Computed values

According to r²SCAN+rVV10, R-3m NaErS2 (10-14) on top of Ibam SiS2 (010) has a W_sep of 0.38 J/m^2, a shortest film–substrate distance of 2.93 Å and an interface dipole Δ of 0.45 eV.

According to r²SCAN+rVV10, Ni(111) on B-ended MgB2(0001) (aluminium diboride structure) (remark: this method failed its lab check) has a W_sep of 5.12 J/m^2, a metal–substrate work of adhesion W_a (not exceeding 2σ_metal) of 4.94 J/m^2 and an angle of contact of 0 deg.

According to r²SCAN+rVV10, P42/n Ag4SiO4 (111) on top of P-1 HfZrO4 (101) [baddeleyite (-101)] has a W_sep of 1.41 J/m^2, a shortest film–substrate distance of 2.02 Å and an interface dipole Δ of -0.21 eV.

According to r²SCAN+rVV10, P-4m2 HgCdTe2 (001) [zincblende (100)] on top of Fm-3m Li3Sb (100) has a W_sep of 1.27 J/m^2, a shortest film–substrate distance of 2.74 Å and an interface dipole Δ of 1.53 eV.